formula, space group, case, functional, remark, substitution energy E_sub [eV]
anti-ThCr2Si2-type BiLa2O2, -, "lanthanum-site barium, 1/10 substitution", MACE-MPA-0 (machine-learned potential), -, 1.60
CuRh2Se4, I41/amd, "As substituting for Se, 1 in 16", PBEsol, -, 0.28
cubic Laves phase Ir2Y, -, "iridium-site copper, 1/16 substitution", PET-OMat-S (machine-learned potential), -, 0.69
trigonal Ga2InN3, P3m1, "gallium-site germanium (site 3 of 4), 1/12 substitution", PBEsol, doubtful, 1.33
rhombohedral ordered InGa0.5Al0.5O3, R3, "aluminum-site zinc, 1/4 substitution", PBE, -, 5.64
tetragonal ordered Ca3AsCl1.5Br1.5, P-4m2, "chlorine-site iodine (site 2 of 2), 1/6 substitution", PBEsol, -, 1.04
hexagonal ordered ZnS0.5Se0.5, P63mc, "zinc-site gallium (next to 1 S and 3 Se), 1/16 substitution", PBE+D3(BJ), doubtful: it includes the strain energy of another functional's geometry, 1.40
tetragonal Pd2SrGe2, I4/mmm, "germanium-site silicon, 1/10 substitution", PBEsol, -, -0.14
rhombohedral AlInO3, R32, "indium-site tin, 1/8 substitution", optB88-vdW, doubtful: it includes the strain energy of another functional's geometry, 1.50
trigonal ordered GaTe0.25Se0.5S0.25, P3m1, "tellurium-site antimony, 1/4 substitution", PBE+D3(BJ), -, 1.00
monoclinic NbTaO5, Pm, "tantalum-site hafnium, 1/4 substitution", PBE, doubtful: it includes the strain energy of another functional's geometry, 0.57
hexagonal ReB2, -, "boron-site aluminum, 1/16 substitution", rSCAN, doubtful: it includes the strain energy of another functional's geometry, 3.23